Calculated properties

[DFT-r2SCAN] tetragonal Tl3VO4 (space group I-42m, tetragonal): E_form = -1.61 eV per atom
[DFT-r2SCAN] CuHgF4 (space group I4/mcm): E_form = -1.73 eV per atom
[DFT-r2SCAN] tetragonal MnCuAs (space group P4/nmm, tetragonal): E_form = -0.21 eV per atom
[DFT-r2SCAN] rhombohedral Ba2FeTiO6 (space group R3m, rhombohedral): E_form = -2.84 eV per atom